Calculated properties

compound & system & method & remark & C 1s XPS peak position on a binding-energy scale zeroed at the adsorbate-free surface's vacuum level and calibrated with one measured line [eV] \\
\hline
amorphous SiO2 with 2.1 OSiMe3 and 2.1 OH per nm² & surface C atom (bonded to 3 H, and to C of the adsorbate; 0.3 Å below the adsorbate-free surface's top heavy atom) beside reacted acetic acid (turned into C3H7O2 (with CH3 from the slab, on Si)), coverage 0.69 × 10¹⁴ cm⁻² & r2SCAN ΔSCF on r2SCAN+rVV10 geometries & its lab check passed, but had no case like this; one small patch, and a learned potential made the glass; the surface is metastable, as it has a lower form; other products may be lower & 289.54 \\